DFT results

Formula & Case & Theory & Remark & Ru 3d5/2 BE shift from the substrate signal [eV] \\
\hline
pristine RuAl(110) & surface Ru atom (bonded to 6 Al and 4 Ru, and to S of the adsorbate; 0.1 Å above the adsorbate-free surface's top heavy atom; one of 2 alike) beside intact adsorbed H2S, areal coverage of 1.00 per square nanometer & RPBE ΔSCF on r2SCAN+rVV10 geometries & its lab check passed, but had no case like this; at best metastable, as a reacted form is lower & 0.16 \\